Relaxed structures from a DFT study of H2Se adsorbed on bare C54-TiSi2(001)

They can include metastable forms and reference structures, such as a clean host or a free molecule. Learned potentials proposed many of the starting structures, and made any amorphous part.

A slab (H2SeSi64Ti32), relaxed in vdW-DF2 with the first 48 atoms held:
99
Lattice="12.8861 0 0 -1.8106 12.8293 0 0 0 23.621" pbc="T T F"
Si 5.096 0.261 5.135
Ti 2.303 0.802 5.135
Si 12.396 1.342 5.135
Si 9.702 1.865 5.135
Ti 6.909 2.405 5.135
Si 4.116 2.946 5.135
Si 1.421 3.468 5.135
Ti 11.515 4.009 5.135
Si 8.722 4.55 5.135
Si 6.028 5.072 5.135
Ti 3.235 5.613 5.135
Si 0.442 6.154 5.135
Si 10.634 6.676 5.135
Ti 7.841 7.217 5.135
Si 5.048 7.757 5.135
Si 2.354 8.28 5.135
Ti -0.44 8.82 5.135
Si 9.654 9.361 5.135
Si 6.959 9.883 5.135
Ti 4.166 10.424 5.135
Si 1.373 10.964 5.135
Si -1.321 11.486 5.135
Ti 8.773 12.027 5.135
Si 5.979 12.568 5.135
Ti 0 0 7.319
Si 10.093 0.541 7.319
Si 7.399 1.063 7.319
Ti 4.606 1.604 7.319
Si 1.813 2.144 7.319
Si 12.005 2.666 7.319
Ti 9.212 3.207 7.319
Si 6.419 3.749 7.319
Si 3.725 4.27 7.319
Ti 0.931 4.811 7.319
Si 11.025 5.352 7.319
Si 8.331 5.873 7.319
Ti 5.538 6.415 7.319
Si 2.745 6.956 7.319
Si 0.05 7.478 7.319
Ti 10.144 8.019 7.319
Si 7.35 8.559 7.319
Si 4.656 9.081 7.319
Ti 1.864 9.622 7.319
Si -0.929 10.163 7.319
Si 9.262 10.685 7.319
Ti 6.469 11.226 7.319
Si 3.677 11.766 7.319
Si 0.982 12.288 7.319
Si 3.604 0.519 9.473
Si 0.996 1.06 9.538
Si 8.193 2.127 9.494
Si 5.642 2.711 9.531
Ti 2.806 3.183 9.5
Si -0.014 3.808 9.495
Si 10.207 4.221 9.499
Si 4.637 5.369 9.539
Si 1.912 5.789 9.488
Si 9.34 6.918 9.476
Si 6.369 7.507 9.457
Ti 3.677 8.038 9.539
Si 1.001 8.498 9.457
Si 10.938 9.12 9.486
Si 5.521 10.212 9.458
Si 10.042 11.809 9.488
Si 7.41 12.243 9.528
Ti 6.39 0.021 9.558
Ti 11.049 1.613 9.563
Ti 7.396 4.777 9.579
Ti -0.889 6.441 9.591
Ti 8.275 9.623 9.599
Si 2.731 10.629 9.574
Ti 0 11.24 9.558
Si 7.806 7.079 11.364
Si -0.409 8.934 11.373
Si 4.511 1.715 11.478
Ti 8.809 0.853 11.611
Ti 0.421 2.433 11.584
Si 2.412 4.611 11.617
Ti 9.825 5.573 11.603
Ti 1.541 7.166 11.615
Ti 5.889 8.828 11.605
Ti 10.492 10.495 11.604
Si 4.802 11.129 11.644
Ti 2.28 12.046 11.644
Si 11.809 0.179 11.695
Si 10.485 3.038 11.718
Si -0.069 4.976 11.743
Si 4.357 6.62 11.666
Si -0.398 12.772 11.742
Si 8.044 3.421 11.798
Ti 5.244 4.199 11.759
Si 2.92 9.454 11.769
Si 7.403 11.098 11.799
Si 6.363 0.476 12.481
Si 8.436 9.124 12.539
Si 11.879 6.936 12.611
H 4.446 2.789 12.693
Se 6.814 4.376 13.986
H 6.523 3.039 14.585

A slab (H2SeSi64Ti32), relaxed in optB88-vdW with the first 48 atoms held:
99
Lattice="12.6778 0 0 -1.7814 12.6219 0 0 0 23.2392" pbc="T T F"
Si 5.014 0.257 5.052
Ti 2.265 0.789 5.052
Si 12.195 1.321 5.052
Si 9.545 1.835 5.052
Ti 6.797 2.366 5.052
Si 4.05 2.899 5.052
Si 1.398 3.412 5.052
Ti 11.329 3.945 5.052
Si 8.581 4.476 5.052
Si 5.93 4.99 5.052
Ti 3.183 5.522 5.052
Si 0.434 6.054 5.052
Si 10.462 6.568 5.052
Ti 7.714 7.1 5.052
Si 4.966 7.632 5.052
Si 2.316 8.146 5.052
Ti -0.433 8.677 5.052
Si 9.498 9.21 5.052
Si 6.847 9.723 5.052
Ti 4.099 10.256 5.052
Si 1.351 10.787 5.052
Si -1.299 11.3 5.052
Ti 8.631 11.833 5.052
Si 5.883 12.365 5.052
Ti 0 0 7.201
Si 9.93 0.532 7.201
Si 7.279 1.046 7.201
Ti 4.532 1.578 7.201
Si 1.783 2.11 7.201
Si 11.811 2.623 7.201
Ti 9.063 3.156 7.201
Si 6.315 3.688 7.201
Si 3.665 4.201 7.201
Ti 0.916 4.733 7.201
Si 10.847 5.265 7.201
Si 8.196 5.779 7.201
Ti 5.448 6.311 7.201
Si 2.701 6.843 7.201
Si 0.049 7.357 7.201
Ti 9.98 7.889 7.201
Si 7.231 8.421 7.201
Si 4.581 8.934 7.201
Ti 1.834 9.466 7.201
Si -0.914 9.999 7.201
Si 9.113 10.512 7.201
Ti 6.364 11.045 7.201
Si 3.617 11.576 7.201
Si 0.966 12.089 7.201
Si 3.6 0.532 9.328
Si 8.134 2.089 9.345
Si 1.849 5.763 9.346
Ti 11.77 6.324 9.329
Si 6.358 7.377 9.344
Si 0.904 8.408 9.346
Ti 8.173 9.472 9.33
Si 2.758 10.521 9.348
Ti 4.566 12.607 9.32
Si 0.914 1.077 9.364
Si 5.496 2.567 9.446
Ti 2.716 3.155 9.412
Si -0.042 3.757 9.367
Si 9.967 4.229 9.369
Si 4.527 5.243 9.366
Si 9.029 6.895 9.386
Ti 3.635 7.9 9.409
Si 10.923 8.89 9.381
Si 5.426 10.036 9.369
Si 9.985 11.547 9.352
Si 7.312 12.041 9.372
Ti 10.868 1.589 9.459
Ti 7.253 4.708 9.474
Ti 0.021 11.055 9.451
Ti 2.25 11.872 11.444
Si 11.385 0.016 11.51
Ti 8.657 0.756 11.461
Ti 0.345 2.42 11.451
Si 10.268 3.098 11.532
Si 2.092 4.548 11.461
Ti 9.473 5.593 11.49
Si 6.743 6.259 11.464
Si 4.169 6.441 11.484
Ti 1.447 7.1 11.477
Ti 5.836 8.706 11.483
Si 3.119 9.383 11.502
Si 0.565 9.542 11.492
Ti 10.511 10.207 11.478
Si 5.032 11.337 11.532
Si -0.529 12.607 11.545
Si 5.975 1.049 11.614
Si 3.367 1.824 11.557
Si 7.717 3.21 11.619
Ti 4.971 3.982 11.596
Si -0.483 5.12 11.586
Si 11.395 7.495 11.597
Si 8.595 8.305 11.584
Si 7.71 10.673 11.583
H 3.86 2.81 12.745
Se 6.588 4.006 13.763
H 6.392 2.611 14.27

A slab (H2SeSi64Ti32), relaxed in RPBE with the first 48 atoms held:
99
Lattice="12.7079 0 0 -1.7856 12.6519 0 0 0 23.2944" pbc="T T F"
Si 5.026 0.257 5.064
Ti 2.271 0.791 5.064
Si 12.225 1.324 5.064
Si 9.568 1.839 5.064
Ti 6.813 2.372 5.064
Si 4.059 2.906 5.064
Si 1.402 3.42 5.064
Ti 11.355 3.954 5.064
Si 8.602 4.487 5.064
Si 5.944 5.002 5.064
Ti 3.19 5.535 5.064
Si 0.435 6.069 5.064
Si 10.486 6.583 5.064
Ti 7.733 7.117 5.064
Si 4.978 7.65 5.064
Si 2.321 8.165 5.064
Ti -0.433 8.698 5.064
Si 9.52 9.232 5.064
Si 6.863 9.746 5.064
Ti 4.109 10.28 5.064
Si 1.354 10.813 5.064
Si -1.302 11.327 5.064
Ti 8.651 11.861 5.064
Si 5.896 12.395 5.064
Ti 0 0 7.218
Si 9.954 0.534 7.218
Si 7.296 1.048 7.218
Ti 4.542 1.582 7.218
Si 1.788 2.115 7.218
Si 11.839 2.629 7.218
Ti 9.085 3.163 7.218
Si 6.33 3.697 7.218
Si 3.673 4.211 7.218
Ti 0.919 4.744 7.218
Si 10.872 5.278 7.218
Si 8.216 5.792 7.218
Ti 5.461 6.326 7.218
Si 2.707 6.86 7.218
Si 0.05 7.374 7.218
Ti 10.003 7.908 7.218
Si 7.249 8.441 7.218
Si 4.592 8.955 7.218
Ti 1.838 9.489 7.218
Si -0.917 10.023 7.218
Si 9.134 10.537 7.218
Ti 6.38 11.071 7.218
Si 3.626 11.604 7.218
Si 0.968 12.118 7.218
Ti 4.577 12.639 9.347
Si 3.607 0.533 9.364
Si 0.921 1.078 9.387
Si 8.151 2.097 9.377
Ti 2.723 3.161 9.436
Si -0.042 3.76 9.4
Si 9.999 4.241 9.391
Si 4.533 5.259 9.399
Si 1.855 5.785 9.374
Ti 11.799 6.34 9.358
Si 9.043 6.904 9.412
Si 6.379 7.398 9.372
Ti 3.643 7.917 9.42
Si 0.901 8.427 9.374
Si 10.954 8.921 9.409
Ti 8.193 9.493 9.359
Si 5.435 10.052 9.403
Si 2.771 10.545 9.377
Si 10.002 11.575 9.376
Si 7.335 12.074 9.403
Ti 10.893 1.593 9.474
Si 5.509 2.579 9.464
Ti 7.271 4.721 9.496
Ti 0.024 11.079 9.465
Si 11.413 0.041 11.529
Ti 8.668 0.758 11.512
Ti 0.363 2.417 11.502
Si 10.291 3.095 11.549
Si 2.112 4.565 11.488
Ti 9.497 5.598 11.541
Si 6.742 6.257 11.493
Si 4.152 6.478 11.513
Ti 1.421 7.112 11.531
Ti 5.867 8.726 11.542
Si 3.147 9.377 11.526
Si 0.568 9.579 11.518
Ti 10.526 10.244 11.532
Ti 2.274 11.892 11.499
Si 5.961 1.12 11.607
Si 3.354 1.823 11.591
Ti 4.973 3.98 11.649
Si -0.494 5.097 11.59
Si 11.376 7.563 11.591
Si 8.651 8.275 11.585
Si 7.724 10.718 11.595
Si 5.045 11.377 11.556
Si -0.514 12.616 11.56
Si 7.709 3.222 11.653
H 3.822 2.812 12.802
Se 6.627 4.021 13.83
H 6.446 2.628 14.35
